| crystal | space group | case | theory | remark | result |
|---|---|---|---|---|---|
| Mg2Lu3In | Cmmm, No. 65 | - | MACE-MPA-0 (machine-learned potential) | without LO-TO splitting | top zone-centre optical mode 205 cm-1 |
| ZrCoNiCu | Pmmm, No. 47 | - | HSEsol | - | average volume per atom 12.6 Å³ per atom |
| YO2 | I41/amd, No. 141 | - | DFT (PBEsol) | - | mean density of states in a window of roughly ±0.2 eV centred on EF 2.051 states/eV per atom; total-energy difference E − E_C2/m 553.1 meV per atom |
| V5Al2C3 | R-3m, No. 166 | [1-100], [11-20] shear strain component = +1.5% | HSE06 hybrid DFT | - | mean density of states in a window of roughly ±0.2 eV centred on EF 0.373 states/eV per atom; strain energy 1.311 meV per atom; tangential stress 2.452 GPa |
| TiPt2S5Se | P3m1 | +1% biaxial strain in the (0001) plane | r2SCAN+D3(BJ) | - | average volume per atom 19.5 Å³ per atom |
| Pb2Cd2S3Se | Pmm2 | - | r2SCAN meta-GGA | doubtful | electron effective mass 0.47 m0 |
| YAgTe2 | P-3m1, No. 164 | - | SCAN | - | calculated energy band gap 0.79 eV |
| PbSnO3 | Fd-3m | at 4 GPa | HISS | - | mean density of states in a window of roughly ±0.4 eV centred on EF 0.288 states/eV per atom |